DFT results

Nd2O3 (P-3m1) / PBEsol / non-f band gap (PBEsol, valence from the Hubbard-I limit): 3.7 eV